First-principles data

Formula	Space group	System	Method	Remark	Result
Ag₃Al	#187	-	r2SCAN+SOC	doubtful	mean Fermi velocity ⟨v_F⟩ 11.86 10⁵ m/s
CdInPSe	R3m	(11-20) surface, 10.5 Å film	DFT-PBEsol	-	electron affinity 4.29 eV
GeAsSe	#12	2D form, 5 monolayers	r2SCAN+D3(BJ)	-	electron affinity 4.25 eV
IrCo₄Al₅(100) slab	#65	8.1 Å thick	DFT-r2SCAN	-	density of states N(E) averaged over approximately E_F ± 0.2 eV 0.581 states/eV per atom
KNaTa₂O₆	#225	Ca-on-Na substitution (Ca_{Na}), 1-in-4 replacement	DFT-r2SCAN	doubtful	substitution energy E_sub -1.76 eV
Ag₂Te₃(010) slab	#71	4.3 Å thick	r2SCAN+D3(BJ)	-	specific surface energy 0.66 J m-2
HfZr3S4Se4	P1	P substituting for S (site 2 of 4), 1 in 8	HSE06+D3(BJ)	-	theoretical max. energy gap near E_F 0.481 eV; theoretical occupied-unoccupied gap 0.000 eV
LiCNS(010) slab	#62	9.1 Å thick	DFT-HSE06	-	theoretical band-gap energy 5.10 eV
Na₅NpO₆	#12	Cl-on-O substitution (Cl_{O}) (site 1 of 2), 1-in-18 replacement	PBEsol+U	-	total spin moment per cell 1 μB; maximum spin magnetic moment on a single atom 0.995 μB
D022 NbPd₃	#139	-	SCAN+rVV10	-	density of states N(E) averaged over approximately E_F ± 0.4 eV 0.460 states/eV per atom
ZnAl4As4Se	R3m	-	DFT-HSE06	-	formation energy -0.67 eV/atom
Ta₆Ru₇(101̄1) slab	#166	8.7 Å thick	DFT-PBEsol	-	specific surface energy 2.85 J m-2